First-principles data

Crystal  Space group  Theory  Result
ScGa2Al3  C2/c, monoclinic  r2SCAN  avg. Bader charge (Sc) 1.36 e; avg. Bader charge (Ga) -1.07 e; avg. Bader charge (Al) 0.26 e
Ag6NbF12  R-3, rhombohedral  r2SCAN  bare plasma frequency ωpl 0.37 eV; RMS Fermi velocity 0.52 ×10⁵ m/s; product of resistivity and mean free path 205 ×10⁻¹⁶ Ω m²; minimum plasma energy ħω_p 0.24 eV; maximum plasma frequency 0.42 eV; best-axis ρλ 160 ×10⁻¹⁶ Ω m²
CH3Cl  Cmc2_1, orthorhombic  r2SCAN+rVV10  calculated band gap Eg 6.04 eV
ThHg2Cd  Fm-3m, cubic  r2SCAN  ε1 at 633 nm -5.6; imaginary relative permittivity (2nk) at 633 nm 16
CdI2-type SiS2  P-3m1  r2SCAN+rVV10 shifted to the HSE06 gap  ordinary index no at 589 nm (E ⊥ c) 2.78; n (E ∥ c, λ = 589 nm) 2.49
C18H12Br2N2Pd  P-1, triclinic  r2SCAN+rVV10  average atomic basin volume of nitrogen from Bader analysis 12.1 Å^3; average atomic basin volume of hydrogen from Bader analysis 6.2 Å^3; average atomic basin volume of palladium from Bader analysis 20.4 Å^3; average atomic basin volume of carbon from Bader analysis 10.5 Å^3; average atomic basin volume of bromine from Bader analysis 37.8 Å^3
Ni2IrPd  R-3m, rhombohedral  r2SCAN  shortest Ni–Ir distance 2.57 Å; shortest Ni–Pd distance 2.62 Å
Th4OsRhTe2  P2/m, monoclinic  r2SCAN+rVV10  avg. Bader charge (Th) 1.67 e; avg. Bader charge (Os) -2.23 e; avg. Bader charge (Rh) -1.99 e; avg. Bader charge (Te) -1.22 e
ZnTaNbO6  P2_12_12, orthorhombic  HSE06  calculated band gap Eg 5.08 eV
BaMgAg2In2  P-3m1, trigonal  r2SCAN  absolute value of eQV_zz/h at the magnesium nucleus 3.47 MHz; frequency of the uppermost Mg NQR line 1.04 MHz; principal component of the electric field gradient at the silver site 2.24 ×10²¹ V/m²; EFG asymmetry parameter η at the Ag site 0.00; principal component of the electric field gradient at the indium site 5.64 ×10²¹ V/m²; EFG asymmetry parameter η at the In site 0.00
Rb2NaCdCl5  Cmc2_1, orthorhombic  r2SCAN + SOC  r²SCAN energy gap with spin-orbit interaction 4.10 eV
K2SrNp2O7  I4/mmm, tetragonal  r2SCAN  E(VB) − E(VB−1) in the spin channel of the valence-band maximum 0.83 eV